DFT results

compound & space group & case & theory & remark & result \\
\hline
Mg2Ga (10-10) surface & P-62m, #189 & 13.4 Å film & HSE06 & doubtful: it includes the strain energy of another functional's geometry & γ_surf 0.79 J/m^2 \\
B4PAsSb2 & I-42m & neutral Sb-on-P antisite, 40-atom cell, from the pure elements & r²SCAN & - & formation energy E_f 1.44 eV \\
ZrSHBr & R3m, #160 & sheet, 4 layers & r2SCAN+D3(BJ)-ATM & - & cleaving energy 0.51 J/m^2 \\
BaSrTiSnO6 & F-43m, #216 & - & r²SCAN & doubtful & electron effective mass 3.24 m₀ \\
Mo2Sn2SeS7 & Pm, #6 & - & r2SCAN+rVV10 & - & cell volume per atom 21.1 A^3/atom \\
NaSe (sodium diselenide) & P63/mmc, #194 & (11-20) surface, 4.7 Å film & HISS & - & computed energy band gap 2.52 eV \\
Mn2Hg5 & P4/mbm & (100) surface, 4.9 Å film & r2SCAN+rVV10 & - & net spin moment 1.29 μB/atom \\
Cs2PoCl2Br4 (101) surface & I4/mmm, #139 & 12.5 Å film & HISS+SOC & - & computed energy band gap 2.86 eV \\